Calculated properties

## PtNiCu6 (P4/mmm), Zn substituting for Ni, 1 in 4
r2SCAN results
density of states within about 0.4 eV of the Fermi level: 0.378 states/eV per atom

## monoclinic Hf$_3$CN$_2$ (P2$_1$/m), neutral carbon self-interstitial (C$_{i}$), 24 atoms per supercell
r2SCAN results
density of states within about 0.4 eV of the Fermi level: 0.205 states/eV per atom

## cubic Pb$_4$C$_3$Ge (P$\bar{4}$3m)
PBE results
density of states within about 0.4 eV of the Fermi level: 0.230 states/eV per atom

## Heusler LiPd$_2$Ge (Fm$\bar{3}$m), neutral palladium vacancy (VPd), 32 atoms per supercell
rSCAN results
density of states within about 0.4 eV of the Fermi level: 0.384 states/eV per atom

## orthorhombic NbW$_6$ (Fmmm)
LDA (VWN) results
density of states within about 0.4 eV of the Fermi level: 0.448 states/eV per atom

## hexagonal Ru$_3$Ga (P6$_3$/mmc), aluminum incorporated on the gallium sublattice (AlGa), 1 of 6 replaced
PBE results
density of states within about 0.4 eV of the Fermi level: 1.311 states/eV per atom
spin polarisation near the Fermi level: 2.96 %
net spin moment of the cell: 4.092 μB
largest spin moment on one atom: 0.241 μB

## trigonal Pt$_3$SSe$_3$Te$_2$ (P3m1)
optB88-vdW results
density of states within about 0.4 eV of the Fermi level: 0.285 states/eV per atom

## RuAl (P4/mmm), In substituting for Al, under -2.4% of biaxial strain in the (001) plane, 1 in 16
PBE results
density of states within about 0.4 eV of the Fermi level: 0.713 states/eV per atom

## R8 Ge
PBE results
density of states within about 0.4 eV of the Fermi level: 0.144 states/eV per atom

## YGa2 (P6/mmm)
PBE results
density of states within about 0.4 eV of the Fermi level: 0.439 states/eV per atom

## Ni3InBi (P-6m2), neutral Ni-on-In antisite, 30-atom cell
PBE results
density of states within about 0.4 eV of the Fermi level: 0.862 states/eV per atom
spin polarisation near the Fermi level: -5.91 %
net spin moment of the cell: 0.666 μB
largest spin moment on one atom: 0.367 μB

## cubic CsK (Pm$\bar{3}$m)
r2SCAN results
density of states within about 0.4 eV of the Fermi level: 0.907 states/eV per atom
energy of mixing from Cs and K in the Im-3m structure: 7.793 meV/atom

## tetragonal LiFeAs (P4/nmm)
PBEsol results
density of states within about 0.4 eV of the Fermi level: 0.619 states/eV per atom
spin polarisation near the Fermi level: -27.45 %
largest spin moment on one atom: 0.381 μB

## Hf3Ru3BiAs2 (P3)
LDA results
density of states within about 0.4 eV of the Fermi level: 0.487 states/eV per atom

## rhombohedral Bi$_2$ScTiO$_6$ (R3)
PBE results
density of states within about 0.4 eV of the Fermi level: 0.303 states/eV per atom

## Pt3PdGe2Si2 (Pm)
LDA results
density of states within about 0.4 eV of the Fermi level: 0.263 states/eV per atom

## hexagonal NbWSe$_2$Te$_2$ (P$\bar{6}$m2), bromine incorporated on the selenium sublattice (BrSe), 1 of 8 replaced
LDA results
density of states within about 0.4 eV of the Fermi level: 0.605 states/eV per atom

## cubic Fe$_7$Co (Im$\bar{3}$m)
rVV10 results
density of states within about 0.4 eV of the Fermi level: 0.843 states/eV per atom
spin polarisation near the Fermi level: 17.89 %
largest spin moment on one atom: 2.397 μB

## tetragonal WMoCuAl$_5$ (P4/mmm), neutral tungsten vacancy (VW), 32 atoms per supercell
LDA results
density of states within about 0.4 eV of the Fermi level: 0.265 states/eV per atom

## VWS₄ (No. 187)
AM05 results
density of states within about 0.4 eV of the Fermi level: 0.358 states/eV per atom
spin polarisation near the Fermi level: -10.46 %
largest spin moment on one atom: 0.485 μB

## AgTaS3 (Cmcm)
LDA (VWN) results
density of states within about 0.4 eV of the Fermi level: 0.070 states/eV per atom

## trigonal B$_3$N$_2$P (P3m1), germanium incorporated on the phosphorus sublattice (GeP), 1 of 4 replaced
r²SCAN+rVV10 results
density of states within about 0.4 eV of the Fermi level: 0.061 states/eV per atom

## VSe$_2$, arsenic incorporated on the selenium sublattice (As$_{Se}$) in a sheet, 12.5% As doping
PBE results
density of states within about 0.4 eV of the Fermi level: 0.611 states/eV per atom
spin polarisation near the Fermi level: 9.15 %
net spin moment of the cell: 2.511 μB
largest spin moment on one atom: 0.757 μB

## hexagonal NaLi$_5$ (P$\bar{6}$2m)
r2SCAN results
density of states within about 0.4 eV of the Fermi level: 0.446 states/eV per atom
energy of mixing from Na and Li in the P63/mmc structure: 29.44 meV/atom

## trigonal Ba$_3$CaRu$_2$O$_9$ (P$\bar{3}$m1), neutral ruthenium vacancy (VRu), 30 atoms per supercell
PBEsol results
density of states within about 0.4 eV of the Fermi level: 0.629 states/eV per atom

## monoclinic Sn$_3$Ge$_5$ (Cm)
r2SCAN results
density of states within about 0.4 eV of the Fermi level: 0.136 states/eV per atom

## hexagonal CrFeB$_4$ (P$\bar{6}$m2), neutral boron vacancy (VB) (site 1 of 2), 24 atoms per supercell
LDA results
density of states within about 0.4 eV of the Fermi level: 0.522 states/eV per atom
spin polarisation near the Fermi level: -2.93 %
largest spin moment on one atom: 0.688 μB

## trigonal Ga$_2$NAs (P3m1)
PBEsol+D3(BJ) results
density of states within about 0.4 eV of the Fermi level: 0.103 states/eV per atom

## A15 Nb$_3$Ga, neutral gallium on the niobium site (GaNb), 32 atoms per supercell
r2SCAN results
density of states within about 0.4 eV of the Fermi level: 0.960 states/eV per atom

## trigonal ZrZnP (P31m), arsenic incorporated on the phosphorus sublattice (AsP) (next to 3 Zn and 6 Zr), 1 of 9 replaced
LDA results
density of states within about 0.4 eV of the Fermi level: 0.534 states/eV per atom

## C15 YRh$_2$, lanthanum incorporated on the yttrium sublattice (LaY), 25% La doping
LAK results
density of states within about 0.4 eV of the Fermi level: 0.610 states/eV per atom

## TiCrN2 (P4/mmm), Ni substituting for Cr, 1 in 8
PBEsol results
density of states within about 0.4 eV of the Fermi level: 0.511 states/eV per atom
spin polarisation near the Fermi level: 2.55 %
largest spin moment on one atom: 2.325 μB